Calculations on MgZnO2 (Pmc21) with Si replacing 6.25% of the Mg atoms, i.e. 1.3×10²¹ Si atoms per cm³ (non-SOC calculation, ordered alloy host at its undoped r2SCAN lattice constants, periodic neutral impurity array) with LAK on r²SCAN geometries (remark: the same calculation in HSE06 missed its lab check) yield a conductivity effective mass along a for the undoped host with rigid bands filled to the same electron concentration of 0.587 m_e, a rigid-band optical effective mass of the undoped host along the b axis at the same electron density of 0.606 m_e and a conductivity effective mass along c (pristine host, rigid-band model, same electron density) of 0.596 m_e.

Calculations on H_i in a-Al-Sn-Zn-O (Al:Sn:Zn = 1:2:4) (in charge state -1, bonded as H–O(Zn)2 with O–Zn distances 1.99, 2.01 Å, next O 1.62 Å from H) with r2SCAN (remark: a learned potential made the glass; this method's wavenumbers just missed their lab check) yield a harmonic vibrational frequency of the O-H stretch of 3230 1/cm, an O–H bond length of 0.987 angstrom and a H Bader charge of 0.61 e.

Calculations on an O atom (bonded to 2 In and 2 Ga at 1.83 to 2.59 Å) in amorphous In-Ga-Zn oxide (In:Ga:Zn = 1:2:1) (defect-free, quenched sample 5) with r²SCAN with semicore states (remark: such values missed their lab check; a learned potential made the glass) yield an electric quadrupole coupling constant C_Q of the O-17 nucleus of 3.30 MHz.

Calculations on the reaction Ni(CO)4 → Ni(CO)3* + CO (neutral ligand's displacement) on OH-terminated α-Al2O3(0001) with a bridging-OH coverage of 15.3 per nm² (1.37 nm² supercell) with rev-vdW-DF2//r²SCAN+rVV10 (remark: not checked against measurements) yield an activation energy from the adsorbed state of 1.04 eV, an ETS relative to separated reactants of 0.67 eV, a reverse activation barrier measured from the adsorbed final state of 0.32 eV and an effective energy barrier including the desorption step (largest climb from any state to any later state) of 1.04 eV.

With rev-vdW-DF2, we obtain for the SiHI2–H bond-breaking step SiH2I2* → SiHI2* + H* on Si-terminated t-MoSi2(112) with 4.0 N(CH3)2 nm⁻² preadsorbed (supercell area of 1.24 nm²) (remark: this method missed its lab check on clean surfaces' barriers) a transition-state energy relative to the adsorbed reactant of 0.93 eV and an energy of the activated complex relative to the reactant in the gas phase of 0.52 eV.

Calculations on interstitial Cu in rutile SnO2 in P42/mnm (charge +2, 1 unpaired electron, no free-carrier scattering, 1e20 defects/cm³, averaged over directions) with r²SCAN + T-matrix and Boltzmann transport (remark: this method missed its lab check on dopants that give free carriers; the defect's scattering is probably a little low; leaves out scattering by the defect's spin or reorientation) yield a lattice thermal conductivity at 300 K with a boundary scattering length of 20 nm of 9.26 W/m-K, a lattice thermal conductivity at 300 K with a boundary scattering length of 100 nm of 15.3 W/m-K and a lattice thermal conductivity at 300 K with a boundary scattering length of 1000 nm of 22.8 W/m-K.

With rev-vdW-DF2//r²SCAN+rVV10, we obtain for a rearranged form of bare β-Si3N4(0001), after replacing 4.0 N per nm² by 3 Br each (1.50 nm² cell) (remark: a rebuilt layer, which a real surface needn't reach) a vacuum level shift relative to the unmodified surface, referenced to the electrostatic potential deep in the slab of 0.11 eV.

With PBE0-D3(BJ)//ωB97X-D3(BJ), we obtain for the gas-phase abstraction Ir(acac)(CO)2 + O → Ir(CH3C(O)CHC(CH2)O)(CO)2 + OH (acac: acetylacetonate) (remark: the same calculation in ωB97M-V missed its lab check on activation energies) a ΔHTS (T = 298 K, triplet, step 1/2, rel. to separated reactants) of 0.2 kJ mol⁻¹.